Simulation summary

With PBEsol, we obtain for orthorhombic ordered BaIn<sub>0.5</sub>Ga<sub>1.5</sub> in Fmmm a D(E) averaged from about 0.4 eV below to about 0.4 eV above E<sub>F</sub> of 0.656 states/eV per atom.

Calculations on a neutral W-on-Co antisite in Sr2CoWO6 in P21/c (40-atom cell) with PBEsol yield an average outward movement of the atoms coordinating the defect site of -0.068 Å and a largest displacement of a host atom of 0.123 Å.

With r²SCAN, we obtain for the (001) surface of tetragonal Np<sub>2</sub>Se<sub>5</sub> in P4<sub>2</sub>/nmc (slab thickness = 10.3 Å) a D(E) averaged from about 0.2 eV below to about 0.2 eV above E<sub>F</sub> of 0.573 states/eV per atom and a spin polarisation of the electronic states near the Fermi level of 80.99 %.

With HSE06, we obtain for the (100) surface of tetragonal Pt<sub>2</sub>LaMg<sub>2</sub> in I4/mmm (slab thickness = 4.1 Å) (remark: doubtful) a D(E) averaged from about 0.2 eV below to about 0.2 eV above E<sub>F</sub> of 0.429 states/eV per atom.

With LDA, we obtain for the (100) surface of tetragonal Fe<sub>4</sub>ScP<sub>2</sub> in P4<sub>2</sub>/mnm (slab thickness = 10.2 Å) a magnetic moment of 0.44 μB per atom.

Calculations on the (11-20) surface of trigonal Al<sub>2</sub>Ga<sub>2</sub>YLa in P-3m1 (slab thickness = 6.4 Å) with r²SCAN yield a γ<sub>surf</sub> of 1.35 J/m².

Calculations on rhombohedral Sn<sub>2</sub>Ni<sub>2</sub>Cu<sub>3</sub>Ag in R-3m with MACE-MPA-0 (machine-learned potential) yield a ΔH<sub>f</sub> of -0.02 eV atom⁻¹.

With r²SCAN, we obtain for the (010) surface of monoclinic In<sub>5</sub>P<sub>2</sub>As<sub>2</sub>Sb in Cm (slab thickness = 8.6 Å) a VBM depth below vacuum of 5.17 eV.

Calculations on monoclinic Ag<sub>2</sub>SiSe<sub>3</sub> in P2<sub>1</sub>/c with HSE06 yield a volume of 25.0 Å^3/atom.

Calculations on Ga substituting for Sn (site 1 of 2) in HfSn2PtSe8 in P3m1 (1 in 6) with PET-OMat-S+D3(BJ) (machine-learned potential) yield a substitutional energy of 0.48 eV.

Calculations on the point defect Cd<sub>Al</sub> (site 2 of 2) in monoclinic Al<sub>2</sub>In<sub>3</sub>As<sub>2</sub>Sb<sub>3</sub> in Cm (1-in-6 replacement) with LDA (remark: doubtful: it includes the strain energy of another functional's geometry) yield a substitutional energy of 0.32 eV.

With r²SCAN, we obtain for the (010) surface of monoclinic Mo<sub>2</sub>La<sub>2</sub>C<sub>3</sub> in C2/m (slab thickness = 3.4 Å) a mean nearest-neighbor separation of 2.064 Å, a vertical distance between the film's topmost and bottommost nuclei of 2.889 Å and a minimum atomic pair distance r<sub>min</sub> of 1.893 Å.

With TASK, we obtain for tetragonal In<sub>5</sub>Hf<sub>2</sub> in P4/mbm a D(E) averaged from about 0.4 eV below to about 0.4 eV above E<sub>F</sub> of 0.433 states/eV per atom.

Calculations on the point defect Vac<sub>Si</sub><sup>×</sup> (next to 8 Nb and 2 V) in monoclinic VNb<sub>4</sub>Si<sub>3</sub> in C2/c (pure-element reservoirs, 32-atom supercell) with HSE06 (remark: doubtful: it includes the strain energy of another functional's geometry) yield a formation energy E<sub>f</sub> of 4.57 eV.

With r²SCAN, we obtain for FeCo4Pd3 in Pm a lattice parameter a of 4.532 Å, a cell parameter along the b axis of 2.669 Å, a lattice parameter c of 8.613 Å, a mass density of 9.910 g cm⁻³, a mean nearest-neighbor separation of 2.515 Å and an average nearest-neighbor distance around Pd (CN = 12) of 2.641 Å.

Calculations on the (100) surface of Ba6Mg2In in Fmmm (6.1 Å film) with HSE06 yield a work function φ of 2.44 eV.

Calculations on the (11-20) surface of trigonal CuMgAs in P3m1 (slab thickness = 8.2 Å) with HSE06 yield a computed band gap E<sub>g</sub> of 0.70 eV.

With HSE06, we obtain for the point defect Ba<sub>K</sub> (site 1 of 2) in trigonal K<sub>2</sub>RbCs<sub>3</sub>Sb<sub>2</sub> in P3m1 (1-in-8 replacement) (remark: doubtful: it includes the strain energy of another functional's geometry) a substitutional energy of -0.46 eV.

Calculations on rhombohedral MoTi<sub>3</sub>C<sub>4</sub> in R-3m with HSE06 yield a computed band gap E<sub>g</sub> of 0.00 eV.

With HSE06, we obtain for the point defect Mn<sub>Mg</sub> in tetragonal AlZr<sub>6</sub>Mg in P4/mmm (1-in-4 replacement) a D(E) averaged from about 0.4 eV below to about 0.4 eV above E<sub>F</sub> of 0.726 states/eV per atom, a spin polarisation of the electronic states near the Fermi level of 2.81 % and a maximum site-projected spin moment of 4.522 μ_B.

With HSE06, we obtain for the point defect N<sub>O</sub> in orthorhombic VOF<sub>2</sub> in Pnn2 (1-in-8 replacement) a computed E<sub>gap</sub> (HOMO-LUMO) of 3.290 eV, a M<sub>tot</sub> per cell of 7 μ_B and a maximum site-projected spin moment of 0.808 μ_B.

Calculations on a (001)-oriented slab of NiRuSi (thickness t ≈ 10 Å (ordered-cell indices)) with mBEEF yield a work function φ of 4.83 eV.

With PET-OMat-S (machine-learned potential), we obtain for hexagonal V<sub>4</sub>GeSiN<sub>2</sub> in P-6m2 a softest optical mode frequency at q = 0 (negative if unstable) of 107.4 cm^-1.

Calculations on the (100) surface of monoclinic Ni<sub>2</sub>Pt<sub>6</sub>Nb in C2/m (slab thickness = 16.5 Å) with HSE12s yield a computed band gap E<sub>g</sub> of 0.00 eV.